Stillinger-Weber (force field) run on Cd2Hg4STe5 [No. 156], under uniaxial strain of +1% in the [1-100] direction finished: energy relative to the unstrained structure = 0.488 meV atom⁻¹, axial stress under uniaxial loading (tensile positive) = 0.490 GPa